Calculated properties

* reaction Nb(CH3NCH2)* → Nb* + CH3NCH2* on Si-terminated NbSi2(10-12): harmonic transition-state theory on RPBE//rev-vdW-DF2 (remark: the surface itself rearranges) log10 of the forward rate constant in s⁻¹ (200 °C) -6.0, log10 of the forward rate constant in s⁻¹ (300 °C) -2.9, log10 of the forward rate constant in s⁻¹ (400 °C) -0.7, log10 of the backward rate constant in s⁻¹ (300 °C, per site at unit coverages) 4.2
* dissociative ionization of gaseous CH3I into CH2I + H⁺ + 2 e⁻ by electron impact: CCSD(T)//ωB97X-D3(BJ) thermochemical threshold energy at 0 K 17.87 eV
* gaseous NbCl2⁺, triplet, cation of: niobium dichloride: ωB97X-D3(BJ) Nb-Cl distance (center to ligand) 2.195 Å, Cl-Nb-Cl angle 121 degrees
* HfO2 (polar orthorhombic Pca2₁) doped with In on 12.5% of the cation sublattice and charge-balanced by vacancies on 3.12% of O sites, stress-free, one quasi-random Hf28In4O62 cell: r²SCAN+rVV10 mean Born effective charge of In 3.55 e, mean Born effective charge of Hf 5.13 e, mean Born effective charge of O -2.55 e
* cubic boron nitride, N vacancy, charge +1, no free-carrier scattering, 1e20 defects/cm³, 300 K, relaxation-time approximation: r²SCAN + T-matrix and Boltzmann transport (remark: this method missed its lab check on dopants that give free carriers; the defect's scattering is probably a little low; a lower structure may have been missed; this charge state may not be the stable one) phonon frequency (below which 50% of the heat is carried) 6.4 THz, phonon mean free path (below which 50% of the heat is carried) 510 nm
* pristine W(110), MoO2Cl2 adsorbed on a full inhibitor layer of butanethiol (bound by BuSH → C4H9* + S* + ½ H2; 2.7 per nm²), less one molecule per cell,, 1.48 nm² cell: optB88-vdW//r²SCAN+rVV10 (remark: not checked against measurements) molecular adsorption energy (negative if bound) -3.64 eV
* amorphous In-Ga-Zn-O (In:Ga:Zn = 2:1:2), Zn atom (bonded to 4 O; to 5 O without the defect; 2.02 Å from the defect) at an O vacancy (charge +2; the missing O was bonded to 1 Ga and 3 Zn; nearest metals Ga at 1.8 Å, Zn at 2.0 Å, Zn at 2.2 Å, Zn at 2.7 Å and In at 3.6 Å): HSE06 on r²SCAN geometries (remark: such values missed their lab check; a learned potential made the glass) quadrupole coupling C_Q of ⁶⁷Zn 12.3 MHz
* palladium silicide (space group P-62m), palladium-on-silicon antisite, the 2c Si site: PBEsol + defect scattering theory (remark: not checked against measurements; the crystal distorts easily, so it may depend on the cell; may not be converged with the cell's size; a host atom left its site as it relaxed; may depend on the cell's size) residual resistivity in the dilute limit (averaged over directions) 58.1 μΩ cm per at.%
* amorphous In-Ga-Zn-O (In:Ga:Zn = 2:2:1), O atom (bonded to 2 In and 1 Ga at 1.82 to 2.18 Å), defect-free, quenched sample 1: r²SCAN with semicore states (remark: such values missed their lab check; a learned potential made the glass) quadrupole coupling C_Q of ¹⁷O 6.09 MHz
* excess nitrogen atom in a-TaN, in one cell, at the highest saddle of the easiest endless path, with nearby atoms Ta 1.95, Ta 2.06, Ta 2.09 Å away, without zero-point energy: PBEsol on rescaled r²SCAN geometries (remark: not checked against measurements; exchange with the host's own atoms wasn't searched, and may be easier; for H in metallic glasses such barriers are mostly above the measured ones; a learned potential made the glass) activation energy of permeation (per atom, from N2 gas) 1.74 eV, activation energy of diffusion 3.60 eV
* the reaction HiPr-amd* → iPr-amd* + H* on Al/Co-terminated CoAl(110), HiPr-amd: N,N'-diisopropylacetamidine, iPr-amd: N,N'-diisopropylacetamidinate: r²SCAN+rVV10//rev-vdW-DF2 (remark: the same calculation in rev-vdW-DF2 missed its lab check; the slab's lower magnetic state isn't used) energy of the transition state relative to the gas-phase reactant -1.28 eV
* BHCl adsorbate on Mo(110): rev-vdW-DF2 (remark: this method missed its lab check) formation energy (against BH3(g), HCl(g) and H2(g)) -2.99 eV
* (3-aminopropyl)triethoxysilane adsorbed on α-cristobalite SiO2(101) with 2.4 OSiMe3 and 2.4 OH per nm², coverage 0.61 per nm², intact: ωB97M-V//r²SCAN+rVV10 (remark: not checked against measurements; one of several forms of this termination) adsorption energy (negative if bound) -1.47 eV
* TiO2 with a rutile-type crystal structure, (001) film strained 50% of the way to the lattice of WO2, space group I-4, the ideal rutile cell's axes a ≤ b: PBEsol (remark: the same calculation in r2SCAN+rVV10 missed its lab check; r2SCAN+rVV10 missed a lab check of how strain shifts anatase's soft mode; undoped rutile TiO2 comes out much too soft) soft-mode frequency along a 116 cm-1, soft-mode frequency along b 116 cm-1, soft-mode frequency along c 136 cm-1, soft-mode share of the ionic permittivity along a 0.55, soft-mode share of the ionic permittivity along b 0.55, soft-mode share of the ionic permittivity along c 0.21
* displacement of 2 H2O from aqueous [La(H2O)9]³⁺ by one C5H7O2⁻ anion to form [La(C5H7O2)(H2O)7]²⁺, ligand, in any protonation state: acetylacetonate: r²SCAN-D4/SMD//B3LYP-D4 with 12 explicit outer waters (remark: the same calculation in ωB97M-V/SMD missed its lab check; the method's mean absolute error on like measurements is 1.9 log units) log10 of the binding constant at 25 °C 8.5
* beta-silicon nitride, silicon-site zinc: HSE06 distance from the Zn atom to its nearest neighbour, N (charge 0) 1.89 Å, displacement of the Zn atom from the lattice site (charge 0) 0.09 Å, distance from the Zn atom to its nearest neighbour, N (charge -1) 1.90 Å, displacement of the Zn atom from the lattice site (charge -1) 0.09 Å
* amorphous In-Ga-Zn-O (In:Ga:Zn = 3:1:2), In atom (neighbours O at 2.04, 2.13, 2.16, 2.26, 2.33 and 2.37 Å; nearest metal Zn at 3.03 Å; 3.87 Å from the defect) at interstitial H (charge 0; as H on metal; nearest metals Zn at 1.7 Å, Zn at 1.8 Å, Zn at 3.0 Å, In at 3.6 Å and In at 3.7 Å): LAK on r²SCAN geometries (remark: a learned potential made the glass; the structure isn't a minimum in HSE06; the isotropic part lacks core polarization; this form is never the stable one in HSE06) isotropic ¹¹⁵In hyperfine coupling -66.7 MHz, principal ¹¹⁵In hyperfine value (smallest in size) -65.8 MHz, principal ¹¹⁵In hyperfine value (middle in size) -66.3 MHz, principal ¹¹⁵In hyperfine value (largest in size) -68.0 MHz
* IGZO (space group P2/m), gallium-site chromium, with its cations ordered, net spin 2 μB at charge +1 and 3 μB at charge 0: HISS (remark: such values missed their lab check) vertical emission energy if radiative (electron capture at charge +1) 0.36 eV, vertical photoionization energy (electron release from charge 0) 3.39 eV, vertical emission energy if radiative (hole capture at charge 0) 0.66 eV, vertical photoionization energy (hole release from charge +1) 3.68 eV
* C (space group Fd-3m), Ir on C's site, charge +1: r2SCAN distance from Ir to C (the 4 nearest C) 1.83 Å, stretching force constant between Ir and C (the 4 nearest C) 33.7 eV/Å²
* Ti(CH2)Cl3* → TiCl3* + CH2* on N/Ti-terminated TiN(100): r²SCAN+rVV10//rev-vdW-DF2 (remark: the same calculation in rev-vdW-DF2 missed its lab check; an earlier saddle may be higher) activation barrier from the adsorbed reactant 2.24 eV
* isolated neutral As–Te diatomic system, lowest electronic state found, relative to the separate atoms: scalar-relativistic Hartree-Fock (remark: not checked against measurements) interaction energy (0.8 Å apart) 518.3 eV, interaction energy (0.9 Å apart) 318.2 eV, interaction energy (1 Å apart) 200.3 eV, interaction energy (1.1 Å apart) 130.0 eV, interaction energy (1.2 Å apart) 86.45 eV, interaction energy (1.3 Å apart) 58.16 eV
* amorphous Si44N62H26 (a model of SiN:H at 20 at.% H concentration), one Ne atom, at one cell's bottleneck, in a ring of 9 Si and 9 N atoms, centred 1.67 Å from the nearest atom of the undisturbed glass, closest contact Ne to H 2.04 Å, at the transition state: r²SCAN+rVV10 (remark: the glass is a bond-switching model) Bader charge of Ne -0.04 e, largest displacement of an atom of the glass 0.42 Å, strain energy of the glass 0.16 eV
* InEt3 adsorbed on bare Cu(111), coverage 0.67 per nm², intact: rev-vdW-DF2 (remark: at best metastable, as a reacted form is lower in r2SCAN+rVV10) shortest bond from adsorbate In to surface Cu 2.83 Å
* rhodium silicide (space group Pnma), (201) surface, outer planes as cut: Rh/Si/Si/Rh at depths of 0.0/0.3/0.7/1.1 Å, axes: 5.6 × 3.1 × 6.4 Å: rev-vdW-DF2 (remark: not checked against measurements) surface energy 2.43 J/m²
* missing nitrogen atom near the interface of Al0.25Ga0.75N coherently grown on GaN(0001), 3.6 Å into the GaN from interface 2, the N face, (000-1), of GaN against Al0.25Ga0.75N, at a site bonded to 4 Ga: HSE06 (remark: one site in one model; this method missed its lab check) mass-weighted displacement ΔQ between the charge states (+3/+1) 7.7 amu^½ Å
* interstitial O in amorphous In2O3, at a site where it rests at charge 0 as a peroxide ion, with O bonded to In at 2.13 Å, In at 2.21 Å, and O bonded to In at 2.18 Å, In at 2.28 Å: HISS (remark: a learned potential made the glass; not checked against measurements, and a related check on crystals missed; a single hole may be bound too weakly; one site in one model) effective correlation energy U -1.00 eV
* monoclinic gallia, sulfur interstitial, in the lowest form on its migration path: HSE06 (remark: a rival form or path lies close; not checked against measurements) lowest principal value of the elastic dipole (positive if it expands the crystal) (charge 0) 18.6 eV, middle principal value of the elastic dipole (positive if it expands the crystal) (charge 0) 21.2 eV, highest principal value of the elastic dipole (positive if it expands the crystal) (charge 0) 29.9 eV
* tantalum monocarbide (space group Fm-3m), carbon-site manganese, rich limits set by the pure elements or spontaneous vacancies, ignoring other compounds: r2SCAN (remark: not checked against measurements) solution energy (Ta-rich, Mn from bulk Mn) 4.81 eV, solution energy (C-rich, Mn from bulk Mn) 5.44 eV
* amorphous In-Ga-Zn-O (In:Ga:Zn = 1:1:4), O atom (bonded to 1 In, 1 Ga and 2 Zn; 3.23 Å from the defect) at an O vacancy holding one H (charge +1; as H on metal; the missing O was bonded to 1 In and 3 Zn; nearest metals Zn at 1.9 Å, Zn at 1.9 Å, Zn at 1.9 Å, In at 2.4 Å and Zn at 3.4 Å): LAK on r²SCAN geometries (remark: such values missed their lab check; a learned potential made the glass) quadrupole coupling C_Q of ¹⁷O 4.01 MHz
* gaseous SeOCl, name: chlorooxoselenium: B2GP-PLYP-D3(BJ)//ωB97X-D3(BJ) (remark: not checked against measurements; a ground state's spin is unsure) anion vertical detachment energy 4.34 eV
* amorphous In-Ga-Zn-O (In:Ga:Zn = 4:1:1), In atom (bonded to 5 O at 2.04 to 2.31 Å), defect-free, quenched sample 2: r2SCAN (remark: such values missed their lab check, which had only other elements; a learned potential made the glass) quadrupole coupling C_Q of ¹¹⁵In -172 MHz, field-gradient asymmetry η 0.55
* interstitial O in a stack of amorphous HfO2 between W(110) electrodes with 6.2 more O per nm², 1.4 Å from the electrode's outer plane at interface 2, 8.8×10¹³ per cm²: HSE06 (remark: one site in one model; not checked against measurements) formation energy at the electrode's Fermi level (against O2 molecules) -3.99 eV